crystal	space group	system	method	calculated band gap [eV]
Cs2PoBrCl5	I4mm	+3% biaxial strain in the (100) plane	LDA	2.67
Y2Sc4In2PN	I4/mmm	-	rev-vdW-DF2	0.00